Calculated properties

Crystal; Symmetry; System; Functional; Result
Pd2Al; Pnma, No. 62; (001)-oriented surface, film thickness 11.7 Å; PBEsol; calculated E_g 0.00 eV
Hf2Ti3CN4; I4mm, No. 107; -; PET-OMat-S (machine-learned potential); V/N 10.7 Å³/atom